Calculated properties

compound, symmetry, theory, result
Tl2ZrTe3, P21/m, r2SCAN+rVV10, Zr–Te nearest-neighbor distance 2.81 angstrom; Tl–Te nearest-neighbor distance 3.26 angstrom
Ca5Zn2In, #140, DFT-r2SCAN, shortest Zn–Zn distance 2.48 angstrom; Ca–Zn nearest-neighbor distance 3.22 angstrom; Ca–In nearest-neighbor distance 3.35 angstrom
ScMnPd6, #123, DFT-r2SCAN, Mn–Pd nearest-neighbor distance 2.76 angstrom; shortest Pd–Pd distance 2.76 angstrom; Sc–Pd nearest-neighbor distance 2.79 angstrom
La2Al, Pnma, DFT-r2SCAN, La–Al nearest-neighbor distance 3.19 angstrom